First-principles data

[r2SCAN ΔSCF] antiferrodistortive STO, (Nb(Ti) + Mg(Ti)) complex, charge -1, atom: Mg with 6 O at 2.01 to 2.03 Å, part of the defect (remark: such values missed their lab check, which had only other elements; the frozen core may make Mg's shifts 10 to 20% too large): core-level Mg 2p binding-energy shift (relative to Mg on Ti's site at charge -2) = -0.01 eV, initial-state part of the Mg 2p shift (relative to Mg on Ti's site at charge -2) = -0.02 eV, final-state (screening) part of the Mg 2p shift (relative to Mg on Ti's site at charge -2) = 0.01 eV
[r2SCAN ΔSCF] cubic copper(I) oxide (space group Pn-3m), (V(Cu) + Mg(Cu)) complex, charge 0, atom: Mg with 4 O at 1.99 to 2.00 Å, part of the defect (remark: such values missed their lab check, which had only other elements; the frozen core may make Mg's shifts 10 to 20% too large): core-level Mg 2p binding-energy shift (relative to Mg on Cu's site at charge +1) = -0.84 eV, initial-state part of the Mg 2p shift (relative to Mg on Cu's site at charge +1) = -0.86 eV, final-state (screening) part of the Mg 2p shift (relative to Mg on Cu's site at charge +1) = 0.02 eV
[r2SCAN ΔSCF] magnesium oxide, (F(O) + F(O)) complex, charge 0, atom: Mg with 5 O at 2.07 to 2.14 Å and 1 F at 2.09 Å, 2.1 Å from the defect (remark: such values missed their lab check, which had only other elements; the frozen core may make Mg's shifts 10 to 20% too large): core-level Mg 2p binding-energy shift (relative to the perfect crystal) = 0.05 eV, initial-state part of the Mg 2p shift (relative to the perfect crystal) = 0.31 eV, final-state (screening) part of the Mg 2p shift (relative to the perfect crystal) = -0.26 eV
[HSE06 ΔSCF on r2SCAN geometries] cubic scandia (space group Ia-3), (Mg(Sc) + F(O)) complex, charge 0, on the Sc site with 6 O at 2.12 Å, atom: Mg with 5 O at 2.04 to 2.11 Å and 1 F at 2.20 Å, part of the defect (remark: such values missed their lab check, which had only other elements; the frozen core may make Mg's shifts 10 to 20% too large): core-level Mg 2p binding-energy shift (relative to Mg on Sc's site at charge -1) = 0.48 eV
[PBEsol ΔSCF on r2SCAN geometries] monoclinic hafnia (space group P2_1/c), (Cu(i) + Mg(Hf)) complex, charge -1, atom: Mg with 6 O at 1.99 to 2.40 Å and 1 Cu at 2.41 Å, part of the defect (remark: such values missed their lab check, which had only other elements; the frozen core may make Mg's shifts 10 to 20% too large): core-level Mg 2p binding-energy shift (relative to Mg on Hf's site at charge -2) = 0.03 eV
[PBEsol ΔSCF on r2SCAN geometries] 4H-silicon carbide, (Mg(Si) + F(C)) complex, 4H polytype, charge -1, on the C site with 4 Si at 1.89 Å and the Si site with 4 C at 1.89 to 1.90 Å, atom: Mg with 1 F at 1.90 Å and 3 C at 2.06 Å, part of the defect (remark: such values missed their lab check, which had only other elements; the frozen core may make Mg's shifts 10 to 20% too large): core-level Mg 2p binding-energy shift (relative to Mg on Si's site at charge -2) = 1.13 eV
[r2SCAN ΔSCF] β-Ga2O3 (space group C2/m), In on Ga's site next to Mg on Ga's site, charge -1, on the Ga site with 6 O at 1.94 to 2.07 Å, atom: Mg with 6 O at 1.98 to 2.15 Å, part of the defect (remark: such values missed their lab check, which had only other elements; the frozen core may make Mg's shifts 10 to 20% too large): core-level Mg 2p binding-energy shift (relative to Mg on Ga's site at charge -1) = 0.01 eV, initial-state part of the Mg 2p shift (relative to Mg on Ga's site at charge -1) = 0.01 eV, final-state (screening) part of the Mg 2p shift (relative to Mg on Ga's site at charge -1) = 0.00 eV
[HSE06 ΔSCF on r2SCAN geometries] wurtzite AlN (space group P63mc), Mg on Al's site next to Sc on Al's site, charge -1, atom: Mg with 4 N at 2.01 to 2.04 Å, part of the defect (remark: such values missed their lab check, which had only other elements; the frozen core may make Mg's shifts 10 to 20% too large): core-level Mg 2p binding-energy shift (relative to Mg on Al's site at charge -1) = 0.02 eV